First-principles data

compound	symmetry	measured	method	max. polar LO freq. [cm⁻¹]
YAgSe2	P-421m	-	DFT-r2SCAN	227
BaFe2O(BO3)2	R32, No. 155	-	r²SCAN+U and HSE06	1369
alpha-Mg2P2O7	P21/c	-	DFT-r2SCAN	1256
LaSnF7	P21	-	DFT-r2SCAN	629
MgAu(SeO3)2	C2/m, No. 12	-	r²SCAN and HSE06	959
12R-Ba4CeMn3O12	-	-	r²SCAN+U and HSE06	746
CuAl2AsSe2	I-4m2, No. 119	-	DFT-r2SCAN	408
Gd3ONTe2	Pnma, No. 62	-	r²SCAN and PBEsol	600
SrLa2HfO6	R3, No. 146	-	DFT-r2SCAN	639
Ho2Te4O11	C2/c, No. 15	-	DFT-r2SCAN	817
Mg2MnMoO6	P1	-	r²SCAN+U and HSE06	815
zinc monoselenide	R3m, No. 160	ZnSe (F-43m): zone-centre LO phonon = 253 cm⁻¹ (Raman scattering)	DFT-r2SCAN	249
strontium gallate	P2_1, No. 4	-	DFT-r2SCAN	801
TlBSe3	Cc	-	DFT-r2SCAN	660
CuTi2O2(PO4)2	P2_1/c, No. 14	-	r²SCAN and HSE06	1231
ZrVO4F	C2/m, No. 12	-	DFT-r2SCAN	1070
LiSiON	Pca2_1, No. 29	-	DFT-r2SCAN	1110
Li4NpO5	I4/m	-	r²SCAN and HSE06	774
thallium(I) hexanitrocobaltate(III)	Fm-3, No. 202	-	r²SCAN+U	1431
ZnGa2S4	P-42m	-	DFT-r2SCAN	392
SrHf2F10	C2/c, No. 15	-	DFT-r2SCAN	627
TlGdTe2	R-3m, No. 166	-	r²SCAN+rVV10 and PBEsol	156
Pb9TiO11	P4	-	r²SCAN and r²SCAN+rVV10	755
Ta2Ru3Sn2	R3m, No. 160	-	DFT-r2SCAN	279